r2SCAN meta-GGA gives orthorhombic GeMnPt₂ (Cmcm, #63) an electronic DOS at the Fermi energy of 0.25 per eV per atom. r2SCAN meta-GGA predicts that cubic F₆OsYb (Fm3̄m, #225) has a V/N of 18.2 Å3/atom.